TiReS3Se (P3m1), (0001) plane strained biaxially by -3%, remaining dimensions unchanged by PBE+D3(BJ) => nearest-neighbor distance averaged over all atoms 2.408 Å, shortest bond length from Ti to its first coordination sphere 2.371 Å, largest Ti–ligand distance in the first coordination shell 2.516 Å
VCu2Ge (P4/mmm), on the lattice of VZn2Ge by DFT (PBEsol) => nearest-neighbor distance averaged over all atoms 2.633 Å, mean Cu-site bond distance (CN = 12) 2.692 Å
Ba2AlPSe6 (P4/mmm), constrained to the Ba2AlVSe6 lattice by DFT (PBE) => nearest-neighbor distance averaged over all atoms 2.705 Å, mean P-site bond distance (CN = 6) 2.502 Å
TiCoPtAl (Pmmm), (001) plane strained biaxially by -2.4%, remaining dimensions unchanged by DFT (PBE) => nearest-neighbor distance averaged over all atoms 2.564 Å, shortest bond length from Ti to its first coordination sphere 2.564 Å, largest Ti–ligand distance in the first coordination shell 2.863 Å
farringtonite Mg3P2O8 (P21/c), sheared by +4.5% between the [100] and [010] axes by DFT (PBE) => nearest-neighbor distance averaged over all atoms 1.654 Å, shortest bond length from O to its first coordination sphere 1.541 Å, largest O–ligand distance in the first coordination shell 1.566 Å
beta-Ga2O3, sheared by +3.38% between the [001] and [010] axes by DFT (PBEsol) => nearest-neighbor distance averaged over all atoms 1.866 Å, shortest bond length from O to its first coordination sphere 1.840 Å, largest O–ligand distance in the first coordination shell 2.122 Å
Y3Sc2InN6 (Pm), sheared by +5.4% between the [100] and [010] axes by DFT (PBEsol) => nearest-neighbor distance averaged over all atoms 2.272 Å, shortest bond length from Sc to its first coordination sphere 2.229 Å, largest Sc–ligand distance in the first coordination shell 2.385 Å
WReS4, 2D form, ε_biax = +2% in plane by DFT (PBEsol) => nearest-neighbor distance averaged over all atoms 2.385 Å, thickness between the outermost atoms 3.214 Å, shortest bond length from W to its first coordination sphere 2.396 Å, largest W–ligand distance in the first coordination shell 2.449 Å
AlGaB2N4 (Amm2), +2% uniaxial strain along [001], other dimensions held by DFT (PBEsol) => nearest-neighbor distance averaged over all atoms 1.703 Å, shortest bond length from Al to its first coordination sphere 1.867 Å, largest Al–ligand distance in the first coordination shell 1.868 Å
V4AlC3 (P63/mmc), constrained to the Nb4AlC3 lattice by DFT (PBE) => nearest-neighbor distance averaged over all atoms 2.250 Å, average distance from the V site to its first coordination shell 2.163 Å
TiSiO4 (I41md), on the lattice of GeSiO4 by DFT (PBE) => nearest-neighbor distance averaged over all atoms 1.778 Å, mean Ti-site bond distance (CN = 6) 1.923 Å
HfTiN2Cl2, 2D form by DFT (PBEsol) => nearest-neighbor distance averaged over all atoms 2.249 Å, thickness between the outermost atoms 6.028 Å, a-axis length 3.474 Å, mean Ti-site bond distance (CN = 4) 2.037 Å
HfTi3O8 (P-4m2), +6.75% shear strain between [110] and [001] by DFT (PBE) (remark: doubtful: the cells may differ in a second way, such as a distortion that only some of them made, so their differences needn't come from the stated change) => nearest-neighbor distance averaged over all atoms 1.951 Å, shortest bond length from Ti to its first coordination sphere 1.893 Å, largest Ti–ligand distance in the first coordination shell 2.064 Å
trigonal Se (P3221), +2.25% shear strain between [1-100] and [0001] by PBE+D3(BJ) => nearest-neighbor distance averaged over all atoms 2.444 Å, shortest bond length from Se to its first coordination sphere 2.443 Å, largest Se–ligand distance in the first coordination shell 2.446 Å
VPtSe2Te2 (P3m1), on the lattice of TaPtSe2Te2 by rev-vdW-DF2 => nearest-neighbor distance averaged over all atoms 2.597 Å, mean V-site bond distance (CN = 6) 2.651 Å
LiLu4ScS8 (F-43m), constrained to the LiLu4AlS8 lattice by DFT (PBEsol) => nearest-neighbor distance averaged over all atoms 2.463 Å, mean Sc-site bond distance (CN = 4) 2.425 Å
TaNb3N4 (P-6m2), +1.5% biaxial strain in the (10-10) plane, other dimensions held by DFT (PBEsol) => nearest-neighbor distance averaged over all atoms 2.206 Å, shortest bond length from N to its first coordination sphere 2.206 Å, largest N–ligand distance in the first coordination shell 2.230 Å
Cd7Sn (P4/mmm), sheared by +4.5% between the [001] and [100] axes by r2SCAN meta-GGA => nearest-neighbor distance averaged over all atoms 3.085 Å, shortest bond length from Sn to its first coordination sphere 3.143 Å, largest Sn–ligand distance in the first coordination shell 3.338 Å
SnPtSe4, sheet by DFT (PBEsol) => nearest-neighbor distance averaged over all atoms 2.539 Å, thickness between the outermost atoms 3.001 Å, a-axis length 3.757 Å, lattice parameter b 6.492 Å, mean Se-site bond distance (CN = 3) 2.604 Å
Ga2SeTe2, sheet by DFT (PBEsol) => nearest-neighbor distance averaged over all atoms 2.714 Å, thickness between the outermost atoms 6.472 Å, a-axis length 3.814 Å, mean Ga-site bond distance (CN = 6) 2.733 Å
PdAs2O6 (P-31m), on the lattice of NiAs2O6 by DFT (PBEsol) => nearest-neighbor distance averaged over all atoms 1.864 Å, mean Pd-site bond distance (CN = 6) 2.117 Å
WRe7 (P2/m), constrained to the WMo7 lattice by DFT (PBEsol) => nearest-neighbor distance averaged over all atoms 2.645 Å, mean Re-site bond distance (CN = 8) 2.725 Å
Ga4B3P7 (Cm), +3% uniaxial strain along [001], other dimensions held by DFT (PBE) => nearest-neighbor distance averaged over all atoms 2.133 Å, shortest bond length from Ga to its first coordination sphere 2.299 Å, largest Ga–ligand distance in the first coordination shell 2.465 Å
Nb6TlIn (Pm-3), on the lattice of Nb6CdIn by DFT (PBEsol) => nearest-neighbor distance averaged over all atoms 2.690 Å, mean Tl-site bond distance (CN = 12) 2.931 Å
InGaSSe (P-6m2), -3% [0001] uniaxial strain, lateral dimensions fixed by PBE+D3(BJ) => nearest-neighbor distance averaged over all atoms 2.503 Å, shortest bond length from S to its first coordination sphere 2.401 Å, largest S–ligand distance in the first coordination shell 2.401 Å
Li2TaNbO6 (R-3), (0001) plane strained biaxially by +3%, remaining dimensions unchanged by DFT (PBE) => nearest-neighbor distance averaged over all atoms 2.039 Å, shortest bond length from Ta to its first coordination sphere 2.016 Å, largest Ta–ligand distance in the first coordination shell 2.016 Å
NbMo3N4 (P2/m), -1.5% uniaxial strain along [001], other dimensions held by r2SCAN meta-GGA => nearest-neighbor distance averaged over all atoms 2.168 Å, shortest bond length from N to its first coordination sphere 2.159 Å, largest N–ligand distance in the first coordination shell 2.187 Å
In4Ga2P3As3 (Cm), +2% [001] uniaxial strain, lateral dimensions fixed by r2SCAN meta-GGA => nearest-neighbor distance averaged over all atoms 2.477 Å, shortest bond length from P to its first coordination sphere 2.378 Å, largest P–ligand distance in the first coordination shell 2.605 Å
ZrSiO4 (P-4m2), on the lattice of ZrTiO4 by DFT (PBEsol) => nearest-neighbor distance averaged over all atoms 1.947 Å, mean Si-site bond distance (CN = 4) 1.905 Å
CdO (Fm-3m), on the lattice of CaO by DFT (PBE) => nearest-neighbor distance averaged over all atoms 2.420 Å, mean Cd-site bond distance (CN = 6) 2.420 Å
WO3 (Pm-3m), -4.5% [001] uniaxial strain, lateral dimensions fixed by DFT (PBEsol) => nearest-neighbor distance averaged over all atoms 1.861 Å, shortest bond length from W to its first coordination sphere 1.818 Å, largest W–ligand distance in the first coordination shell 1.904 Å
Sc (R-3m), (0001) plane strained biaxially by +2%, remaining dimensions unchanged by DFT (PBEsol) => nearest-neighbor distance averaged over all atoms 3.191 Å, shortest bond length from Sc to its first coordination sphere 3.176 Å, largest Sc–ligand distance in the first coordination shell 3.321 Å